Computed values

We ran DFT (PBEsol) on a (101)-oriented surface of PdPb2 (space group #140) (4.4-Å-thick slab) and found that its surface energy is 0.6 J/m2.
We ran PBEsol+D3 on the (110) surface of AlSb (space group F-43m) (13.2 Å film) (remark: doubtful: it includes the strain energy of another functional's geometry) and found that its surface energy is 0.8 J/m2.
When a (001)-oriented surface of Au3Ag2 (space group #71) (21.5-Å-thick slab) is calculated with DFT (PBE) (remark: doubtful: it includes the strain energy of another functional's geometry), the surface energy is 1.1 J/m2.
We ran revPBE on a (001)-oriented surface of gold (space group #229) (8.3-Å-thick slab) (remark: doubtful: it includes the strain energy of another functional's geometry) and found that its surface energy is 0.8 J/m2. Experimentally, Au (Fm-3m) has a mean surface energy of 1.35 J/m² (solid-vapor).
When a (110)-oriented surface of VPtSi (space group #216) (8.2-Å-thick slab) is calculated with PET-OMat-S (machine-learned potential), the surface energy is 1.7 J/m2.
We ran DFT-LDA on a (10-10)-oriented surface of Sc2Al (space group #194) (4.2-Å-thick slab) (remark: doubtful: it includes the strain energy of another functional's geometry) and found that its surface energy is 1.7 J/m2.
When a (001)-oriented surface of Ta2NbC3 (space group #71) (14.3-Å-thick slab) is calculated with PET-OMat-S (machine-learned potential), the surface energy is 2.9 J/m2.
When a (11-20)-oriented surface of MoRu (space group #187) (6.9-Å-thick slab) is calculated with DFT (PBEsol), the surface energy is 3.1 J/m2.
When the (110) surface of KI (space group Pm-3m) (6.1 Å film) is calculated with PET-MAD-S 1.6 (machine-learned potential), the surface energy is 0.2 J/m2. Experimentally, KI (Fm-3m) has a surface energy of 0.139 J/m² ((001) face, extrapolated to 0 K, cleavage or contact angle).
When a (10-10)-oriented surface of zincite (zinc oxide) (11.2-Å-thick slab) is calculated with DFT (PBEsol), the surface energy is 1.0 J/m2.
When a (100)-oriented surface of potassium tetrafluoroaluminate (space group #119) (18.3-Å-thick slab) is calculated with SevenNet-0 (machine-learned potential), the surface energy is 0.2 J/m2.
When the (11-20) surface of Al2PSb (space group P3m1) (10.2 Å film) is calculated with DFT (PBEsol), the surface energy is 0.5 J/m2.
When a (001)-oriented surface of face-centered cubic platinum (13.9-Å-thick slab) is calculated with WC (remark: doubtful: it includes the strain energy of another functional's geometry), the surface energy is 2.3 J/m2. When Pt (Fm-3m) is measured, the mean surface energy is 2.28 J/m² (at the melting point).
We ran PET-MAD-S 1.6 (machine-learned potential) on a (100)-oriented surface of BaAg2As2 (space group #139) (9.0-Å-thick slab) and found that its surface energy is 0.8 J/m2.
We ran PET-MAD-S 1.6 (machine-learned potential) on a (110)-oriented surface of AuSn3 (space group #123) (8.4-Å-thick slab) and found that its surface energy is 0.5 J/m2.
When a (100)-oriented surface of CoCu (space group #12) (8.2-Å-thick slab) is calculated with PET-OMat-S (machine-learned potential), the surface energy is 1.8 J/m2.
When the (010) surface of MgCd2HgSe4 (space group Cm) (10.7 Å film) is calculated with PET-MAD-S 1.6 (machine-learned potential), the surface energy is 0.4 J/m2.
When a (10-10)-oriented surface of WTiN2 (space group #164) (4.9-Å-thick slab) is calculated with DFT (PBE), the surface energy is 1.9 J/m2.
We ran r2SCAN+rVV10 on the (110) surface of B2 ScAg (space group Pm-3m) (7.3 Å film) (remark: doubtful: it includes the strain energy of another functional's geometry) and found that its surface energy is 1.4 J/m2.
We ran r2SCAN meta-GGA on a (11-20)-oriented surface of Pb5SSe2Te2 (space group #160) (4.4-Å-thick slab) and found that its surface energy is 0.2 J/m2.
We ran PET-MAD-S 1.6 (machine-learned potential) on the (100) surface of Nb2MoN3 (space group Cmcm) (13.1 Å film) and found that its surface energy is 2.3 J/m2.
We ran PBEsol+U on the (11-20) surface of Tl2TiF6 (space group P-3m1) (8.8 Å film) and found that its surface energy is 0.3 J/m2.
We ran r2SCAN meta-GGA on a (110)-oriented surface of InGaAlP3 (space group #20) (10.6-Å-thick slab) and found that its surface energy is 1.4 J/m2.
When the (100) surface of WMoNi4 (space group C2/m) (15.2 Å film) is calculated with PET-OMat-S (machine-learned potential), the surface energy is 2.5 J/m2.
We ran DFT (PBE) on the (100) surface of GeSiO4 (space group P21) (4.4 Å film) (remark: doubtful: it includes the strain energy of another functional's geometry) and found that its surface energy is 0.5 J/m2.
We ran DFT-LDA on a (100)-oriented surface of tetragonal diiron arsenide (7.3-Å-thick slab) (remark: doubtful: it includes the strain energy of another functional's geometry) and found that its surface energy is 2.1 J/m2.
When a (100)-oriented surface of TiVO4 (space group #65) (12.9-Å-thick slab) is calculated with DFT (PBEsol), the surface energy is 0.4 J/m2.
When a (010)-oriented surface of Sn2S3Te (space group #44) (8.0-Å-thick slab) is calculated with DFT (PBE), the surface energy is 0.1 J/m2.
When a (11-20)-oriented surface of Cd5SSe4 (space group #160) (8.7-Å-thick slab) is calculated with RPBE (remark: doubtful: it includes the strain energy of another functional's geometry), the surface energy is 0.2 J/m2.
We ran PET-MAD-S 1.6 (machine-learned potential) on a (11-20)-oriented surface of strontium subnitride (space group #166) (7.7-Å-thick slab) and found that its surface energy is 0.6 J/m2.
We ran PET-OMat-S (machine-learned potential) on a (11-20)-oriented surface of FeCoNi (space group #156) (4.9-Å-thick slab) and found that its surface energy is 2.4 J/m2.
When a (11-20)-oriented surface of lithium antimonate (space group #148) (7.8-Å-thick slab) is calculated with r2SCAN meta-GGA, the surface energy is 1.4 J/m2.